Simulation summary

Within B3LYP-D4/C-PCM, the first transition state in the aqueous cleavage of the Si-O bond of Si(OSi(OH)3)F2-OSi(OH)3 (a cluster model of SiO2) by water (3 further explicit waters, in pure water, associative path; at this point: Si-O forms) is found to have a silicon–oxygen separation along the bond to the leaving group of 1.612 Å, a magnitude of the imaginary vibrational frequency of 174 cm^-1, an incipient Si–O bond length of 2.273 Å and an angle between the forming bond and the leaving-group bond of 86 degrees.
the first transition state in the aqueous cleavage of the Si-O bond of Si(CH3)(OH)2-OSi(OH)3 (a cluster model of a low-k organosilicate) by HF with H3O⁺ (3 further explicit waters, etchant at 1 mol/L, its parts already together, associative path; at this point: Si-F forms and 2 H transfers) was studied in B3LYP-D4/C-PCM, where its silicon–oxygen separation along the bond to the leaving group equals 1.636 Å, its magnitude of the imaginary vibrational frequency equals 239 cm^-1, its incipient Si–F bond length equals 2.190 Å and its angle between the forming bond and the leaving-group bond equals 85 degrees.
Within B3LYP-D4/C-PCM, the intermediate in the aqueous cleavage of the Si-O bond of Si(CH3)2(OH)-OSi(OH)3 (a cluster model of a low-k organosilicate) by HF (3 further explicit waters, etchant at 1 mol/L, associative path; at this point: adduct) is found to have a silicon–oxygen separation along the bond to the leaving group of 1.805 Å, a new-bond length d(Si–F) of 1.801 Å and a new bond–leaving group bond angle of 170 degrees.
Within ωB97X-D3(BJ), the product complex that precedes separation into SiF(OCH₃)₂(CH₂CH₂CH₃) and Si(OCH₃)(OSiH₃)₃ in the vapor-phase Si(OCH₃)₃(CH₂CH₂CH₃) + SiF(OSiH₃)₃ reaction (singlet; second reactant: a molecular model of a fluoride; surface modeled: silica) is found to have a Si-O internuclear distance for the bond formed in going from reactants to products of 1.62 Å and a Mayer bond order of the Si–O bond formed in the reaction of 1.22.